BaGe2 (I41/amd, No. 141), lattice parameters set to BaSi2 values | r2SCAN meta-GGA | mean NN distance 2.697 Å | average of the 3 shortest interatomic distances from the Ge site 2.534 Å
Mg2HgZn3Se6 (P3m1, No. 156), lattice parameters set to Mg2HgZn3S6 values | r2SCAN meta-GGA | mean NN distance 2.385 Å | average of the 4 shortest interatomic distances from the Se site 2.415 Å
LaS2 (C2/m, No. 12), lattice parameters set to LaSe2 values | r2SCAN meta-GGA | mean NN distance 2.676 Å | average first-shell bond length around the S site 2.914 Å
Ba2GaNbO6 (Fm-3m, No. 225), +3% equibiaxial strain in (111), other strain components zero | r2SCAN meta-GGA | mean NN distance 2.205 Å | distance from niobium to the closest atom in its first coordination shell 2.029 Å | longest Nb–X distance (X = first-shell neighbor) 2.029 Å